Calculated properties

| compound | case | theory | remark | result |
|---|---|---|---|---|
| Mn-for-Si substitution at the B20 CoSi(001)//O-terminated α-quartz SiO2(0001) coincidence interface | one solute per 1.54 nm² of interface, lattice-matched at 8:7 surface cells with a 0° twist, mismatch strain of 2.9% and 1.8% taken up by SiO2 | RPBE | not checked against measurements; an idealized interface, with no sites tried inside the SiO2; the partner has distorted; the host has moments that may be an artifact; the interface was relaxed in a higher electronic state | solute binding energy at the most stable site relative to a substitutional site in bulk CoSi, negative if bound -0.70 eV |
| Cl replacing Co at the coincidence-site interface joining the (001) face of B20 CoSi to the (110) face of body-centred cubic Ta | 1.15 nm² of interface per solute atom, supercell with 6:15 surface cells, rotation angle 1°, in-plane strains in Ta of 2.7% and -3.2% | DFT-r2SCAN | not checked against measurements; an idealized interface, with no sites tried inside the Ta; r2SCAN probably overstates its magnetism; the host has moments that may be an artifact; the interface was relaxed in a higher electronic state; the solute relaxes over 1 Å off that site | solute binding energy at the most stable site relative to a substitutional site in bulk CoSi, negative if bound -4.24 eV |
| As substituting for Si at the B20 CoSi(001)/N-terminated TiN(111) coincidence interface | substituting for Si 1.7 Å from the interface plane, one solute atom per 1.15 nm², matched at 6:15 surface cells, rotated by 0°, TiN strained by 1.5% and -2.4% | DFT-r2SCAN | not checked against measurements; an idealized interface, with no sites tried inside the TiN; r2SCAN probably overstates its magnetism; may not be fully relaxed; the host has moments that may be an artifact; the interface was relaxed in a higher electronic state | E_seg relative to a substitutional site in bulk CoSi (negative if bound) -0.68 eV |
| P substituting for Co at the coincidence interface of B20 CoSi(001) with Ta-terminated WC-type TaN(0001) | one solute atom per 1.54 nm², matched at 8:21 surface cells, rotated by 0°, TaN strained by -0.5% and -1.5% | DFT-PBEsol | not checked against measurements; an idealized interface, with no sites tried inside the TaN; a lower, rearranged form isn't counted; the interface was relaxed in a higher electronic state; the solute relaxes over 1 Å off that site | solute binding energy at the most stable site relative to a substitutional site in bulk CoSi, negative if bound -2.84 eV |